First-principles data

With HISS, we obtain for Se on O's site in monoclinic HfO2 in P21/c (on the O site with 3 Hf neighbours at a mean 2.08 Å, net spin 0 μB at charge +4 and 1 μB at charge +3, in a metastable form at charge +4) (remark: it has rearranged away from the named sites; one charge is never the lowest (negative U); such values missed their lab check) an energy released on relaxing charge state +4 from the equilibrium geometry of charge state +3 to its own of 2.16 eV, a Huang–Rhys factor for lattice relaxation after the charge-state change +3 → +4, evaluated in charge state +4 of 42, an effective mode energy in charge state +4, one-dimensional +4/+3 configuration coordinate of 49 meV, an energy released on relaxing charge state +3 from the equilibrium geometry of charge state +4 to its own of 2.02 eV, a Huang–Rhys factor for lattice relaxation after the charge-state change +4 → +3, evaluated in charge state +3 of 77 and an effective mode energy in charge state +3, one-dimensional +4/+3 configuration coordinate of 24 meV.
With DFT-r2SCAN, we obtain for the V_{Si} defect in zircon-type HfSiO4 (total magnetic moment 3 μB for q = +1 and 2 μB for q = 0) (remark: the same atoms are lower as another defect; the spin is unsure; from an extrapolated curve; such values missed their lab check) an energy released on relaxing charge state +1 from the equilibrium geometry of charge state 0 to its own of 0.92 eV and a Huang–Rhys factor for lattice relaxation after the charge-state change 0 → +1, evaluated in charge state +1 of 26.
Calculations on the Si_{Zr} defect in baddeleyite (ZrO2) (N↑ − N↓ equivalent to 0 μB at q = 0 and 1 μB at q = -1, higher-lying local minimum at q = -1) with DD-r2SCAN (remark: from an extrapolated curve; such values missed their lab check) yield an energy released on relaxing charge state -1 from the equilibrium geometry of charge state 0 to its own of 0.76 eV and a Huang–Rhys factor for lattice relaxation after the charge-state change 0 → -1, evaluated in charge state -1 of 16.
Calculations on a vacancy of N in Si2N2O in Cmc21 (net spin 0 μB at charge +3 and 1 μB at charge +2) with DD-r2SCAN (remark: the same atoms are lower as another defect; one charge is never the lowest (negative U); such values missed their lab check) yield an energy released on relaxing charge state +3 from the equilibrium geometry of charge state +2 to its own of 2.21 eV and an energy released on relaxing charge state +2 from the equilibrium geometry of charge state +3 to its own of 2.89 eV.
With HISS, we obtain for the Ir_{Si} defect in alpha-quartz SiO2 (total magnetic moment 1 μB for q = +2 and 0 μB for q = +1) (remark: such values missed their lab check) an energy released on relaxing charge state +2 from the equilibrium geometry of charge state +1 to its own of 1.14 eV, a Huang–Rhys factor for lattice relaxation after the charge-state change +1 → +2, evaluated in charge state +2 of 42, an effective mode energy in charge state +2, one-dimensional +2/+1 configuration coordinate of 20 meV, an energy released on relaxing charge state +1 from the equilibrium geometry of charge state +2 to its own of 1.27 eV, a Huang–Rhys factor for lattice relaxation after the charge-state change +2 → +1, evaluated in charge state +1 of 39 and an effective mode energy in charge state +1, one-dimensional +2/+1 configuration coordinate of 26 meV.
Calculations on Hf on Ga's site in zinc-blende GaAs in F-43m (net spin 0 μB at charge +1 and 1 μB at charge 0) with DFT-HSE06 (remark: such values missed their lab check) yield an energy released on relaxing charge state +1 from the equilibrium geometry of charge state 0 to its own of 0.08 eV, a Huang–Rhys factor for lattice relaxation after the charge-state change 0 → +1, evaluated in charge state +1 of 3.9, an effective mode energy in charge state +1, one-dimensional +1/0 configuration coordinate of 18 meV, an energy released on relaxing charge state 0 from the equilibrium geometry of charge state +1 to its own of 0.08 eV, a Huang–Rhys factor for lattice relaxation after the charge-state change +1 → 0, evaluated in charge state 0 of 3.8 and an effective mode energy in charge state 0, one-dimensional +1/0 configuration coordinate of 18 meV.
Calculations on a vacancy of Si in 4H-SiC in P63mc (on the quasi-cubic site of Si, net spin 2 μB at charge -2 and 1 μB at charge -3) with DD-r2SCAN (remark: such values missed their lab check) yield an energy released on relaxing charge state -2 from the equilibrium geometry of charge state -3 to its own of 0.36 eV, a Huang–Rhys factor for lattice relaxation after the charge-state change -3 → -2, evaluated in charge state -2 of 4.9, an effective mode energy in charge state -2, one-dimensional -2/-3 configuration coordinate of 66 meV, an energy released on relaxing charge state -3 from the equilibrium geometry of charge state -2 to its own of 0.37 eV, a Huang–Rhys factor for lattice relaxation after the charge-state change -2 → -3, evaluated in charge state -3 of 4.7 and an effective mode energy in charge state -3, one-dimensional -2/-3 configuration coordinate of 70 meV.
Calculations on a vacancy of O next to a vacancy of Zn in InGaZnO4 in P2/m (with its cations ordered, on the O site with 2 Ga + 2 Zn neighbours at a mean 1.99 Å, net spin 0 μB at charge +2 and 1 μB at charge +1, in a metastable form at charge +1) with DD-r2SCAN (remark: one charge is never the lowest (negative U); such values missed their lab check) yield an energy released on relaxing charge state +2 from the equilibrium geometry of charge state +1 to its own of 1.51 eV, a Huang–Rhys factor for lattice relaxation after the charge-state change +1 → +2, evaluated in charge state +2 of 57, an effective mode energy in charge state +2, one-dimensional +2/+1 configuration coordinate of 24 meV, an effective mode energy in charge state +1, one-dimensional +2/+1 configuration coordinate of 23 meV and a FWHM at 0 K of the luminescence from hole capture by a centre of charge +1 of 0.52 eV.
With DD-r2SCAN, we obtain for interstitial Ir in α-Al2O3 in R-3c (net spin 0 μB at charge -1 and 1 μB at charge -2) (remark: the same atoms are lower as another defect; from an extrapolated curve; such values missed their lab check) an energy released on relaxing charge state -2 from the equilibrium geometry of charge state -1 to its own of 2.74 eV.
Calculations on the Ca_{i} defect in diamond cubic Si (total magnetic moment 0 μB for q = +2 and 1 μB for q = +1) with HISS (remark: such values missed their lab check) yield an energy released on relaxing charge state +2 from the equilibrium geometry of charge state +1 to its own of 0.02 eV, a Huang–Rhys factor for lattice relaxation after the charge-state change +1 → +2, evaluated in charge state +2 of 0.73, an effective mode energy in charge state +2, one-dimensional +2/+1 configuration coordinate of 33 meV, an energy released on relaxing charge state +1 from the equilibrium geometry of charge state +2 to its own of 0.02 eV, a Huang–Rhys factor for lattice relaxation after the charge-state change +2 → +1, evaluated in charge state +1 of 0.67 and an effective mode energy in charge state +1, one-dimensional +2/+1 configuration coordinate of 30 meV.
With DFT-HSE06, we obtain for the (In_{Ga}–V_{N}) defect complex in α-GaN (total magnetic moment 0 μB for q = +1 and 1 μB for q = 0) (remark: such values missed their lab check) an energy released on relaxing charge state +1 from the equilibrium geometry of charge state 0 to its own of 0.69 eV, a Huang–Rhys factor for lattice relaxation after the charge-state change 0 → +1, evaluated in charge state +1 of 23, an effective mode energy in charge state +1, one-dimensional +1/0 configuration coordinate of 26 meV, an effective mode energy in charge state 0, one-dimensional +1/0 configuration coordinate of 26 meV and a FWHM at 0 K of the luminescence from hole capture by a centre of charge 0 of 0.39 eV.
With HISS, we obtain for Mn on Si's site in zinc-blende SiGe in F-43m (an ordered alloy, net spin 2 μB at charge +1 and 3 μB at charge 0) (remark: may be a broken-symmetry spin state; such values missed their lab check) an energy released on relaxing charge state +1 from the equilibrium geometry of charge state 0 to its own of 0.11 eV, a Huang–Rhys factor for lattice relaxation after the charge-state change 0 → +1, evaluated in charge state +1 of 6.1, an effective mode energy in charge state +1, one-dimensional +1/0 configuration coordinate of 18 meV, an energy released on relaxing charge state 0 from the equilibrium geometry of charge state +1 to its own of 0.12 eV, a Huang–Rhys factor for lattice relaxation after the charge-state change +1 → 0, evaluated in charge state 0 of 6.1 and an effective mode energy in charge state 0, one-dimensional +1/0 configuration coordinate of 19 meV.